First-principles data

crystal, space group, system, functional, remark, position of the defect's donor level below E_CBM [eV], distance of the deepest charge transition level from the closer band edge [eV]
barium zinc oxide BaZn₂O₃, No. 36, Ga_Zn, a hydrogen-like model (on r2SCAN's band mass), a hydrogen-like estimate, 0.03, 0.03